| Compound | Symmetry | Case | Functional | Remark | Result |
|---|---|---|---|---|---|
| hydroxylated monoclinic HfO2(-111), with 2.3 terminal OH and 2.3 bridging OH per nm² | - | Si atom (in C4H12NSi; bonded to N and 2 C, and to O of the surface) of the adsorbed product of the step O-H* + SiMe2(NMe2)2 → O-SiMe2(NMe2)* + HNMe2, coverage 0.76 per nm² | HSE06 ΔSCF on r2SCAN+rVV10 geometries | not checked against measurements; the product may have lower forms | core-level Si 2p3/2 binding-energy shift (relative to Si bonded to 2 N and 2 C in gaseous SiMe2(NMe2)2) 0.09 eV |
| a-SiO2 (4.1 OH/nm²) | - | tricarbonyl(trimethylenemethane)ruthenium adsorbed on a full inhibitor layer of butyl(dimethylamino)dimethylsilane (bound by SiMe2(nBu)(NMe2) + H* → SiC6H15* + C2H7N; 2.1 per nm²), less one molecule per cell,, lateral cell area: 1.45 nm² | transition-state theory on ωB97M-V//r2SCAN+rVV10 | not checked against measurements; one patch of a glass that a learned potential made; the slab has a lower form; with estimated vibrations | Arrhenius activation energy of molecular desorption (250 °C) 0.62 eV; log10 of the rate constant of molecular desorption in s⁻¹ (150 °C) 10.1; log10 of the rate constant of molecular desorption in s⁻¹ (250 °C) 11.5; log10 of the rate constant of molecular desorption in s⁻¹ (350 °C) 12.5 |
| N-adsorbed Mo(100) (θ = 10.1 N/nm², initially adsorbate-free surface) | - | lateral cell area of 0.79 nm² | r2SCAN+rVV10 | a rebuilt layer, which a real surface needn't reach; r2SCAN+rVV10's magnetism here may be an artefact | number of broken back bonds in the cell 4 |
| fluorite CaF2 | - | Mg_i | r2SCAN meta-GGA | this charge state isn't settled | Bader charge of the Mg atom (defect charge -2) -0.58 e |
| an O dangling bond (backed by one Hf) near the interface of amorphous HfO2 on monolayer WSe2 | - | 1.2 Å into the amorphous HfO2 from interface 1, total charge 0, reaction: O-H + H′2 → O-H′ + HH′ | RPBE | one path at one site in one model; more than one step, with one saddle converged; not checked against measurements | forward barrier 0.92 eV; reverse barrier 0.92 eV |
| hexagonal GaN | #186 | wurtzite-type, uniaxial deformation normal to (10-10) without Poisson relaxation | RPBE | not checked against measurements | ideal strength in uniaxial strain (first peak of the true stress) 29.0 GPa; engineering tensile strain at the peak stress 15 % |
| clean Si(001)-2×1 | - | reaction SiH3Cl(g) → SiH2Cl* + H* (dissociative adsorption) at facing atoms of two dimer rows (bare Si and bare Si), 2.36 nm² cell | transition-state theory on r2SCAN+rVV10 | this method missed its lab check on barriers | log10 of the rate constant of crossing the barrier in s⁻¹ (from the adsorbed state, 800 °C) 11.9; log10 of the rate constant of crossing the barrier in s⁻¹ (from the adsorbed state, 1000 °C) 12.0 |
| ion-pair production in the gas phase (e + TaCl(OH) → TaCl⁺ + OH⁻ + e) | - | - | CCSD(T)//ωB97X-D3(BJ) | not checked against measurements; a ground state's spin is unsure | thermochemical threshold energy at 0 K 11.33 eV |
| bare TiN(100) | - | full inhibitor layer of hexanethiol (bound by HexSH → C6H13S* + ½ H2), 1.78 nm² cell, 5.6 molecules per nm² | r2SCAN+rVV10 | - | work function 3.75 eV |
| the gas-phase dissociative ionization e⁻ + SnCl2(OH) → SnCl2 + OH⁺ + 2 e⁻ | - | - | CCSD(T)//ωB97X-D3(BJ) | not checked against measurements | thermochemical threshold energy at 0 K 14.77 eV |
| fluorinated β-Ga2O3(010), θ(F) = 11.6 nm⁻² | - | reaction Ga* + 3 F* + 3 HI(g) → Ga vacancy + GaI3(g) + 3 HF(g) at a top Ga atom (originally bonded to 3 F and 2 O), lateral cell area of 1.37 nm² | RPBE//r2SCAN+rVV10 | r2SCAN+rVV10 missed its lab check on which materials etch; the surface is metastable, as it has a lower form | overall reaction energy per atom removed 0.53 eV |
| amorphous oxide with a metal composition of In:Ga:Zn = 1:3:2 | - | O atom (bonded to 2 Ga and 1 Zn; 2.48 Å from the defect) at an O vacancy holding one H (charge -1; as H on metal; the missing O was bonded to 1 In and 3 Ga; nearest metals Ga at 1.8 Å, Ga at 2.2 Å, In at 2.2 Å, Ga at 2.4 Å and Ga at 3.0 Å) | LAK on r2SCAN geometries | such values missed their lab check; a learned potential made the glass; metals trap two of the electrons, and in HSE06 such forms are almost never as stable as charge +1; includes a lasting rearrangement of the glass; the sign means little, as η is near 1 | quadrupole coupling C_Q of ¹⁷O 4.95 MHz |